Computed values

[r2SCAN+rVV10] ThS2(001) (Pnma) deposited on Bi2Se3(0001) (R-3m): work of separation per unit area = 0.44 J/m^2, shortest interatomic distance across the interface = 3.27 Å, dipole-induced potential shift at the interface = 0.39 eV